Calculated properties

Compound; System; Theory; Remark; E_seg relative to a substitutional site in bulk Si (negative if bound) [eV]
As substituting for Si at the Σ9 (221)[1-10] symmetric tilt grain boundary in diamond-cubic Si; substituting for Si 1.2 Å from the boundary plane, charge 0, one solute atom per 1.33 nm²; r2SCAN; "not checked against measurements; a carrier is delocalized, so it depends on the cell's size"; -0.09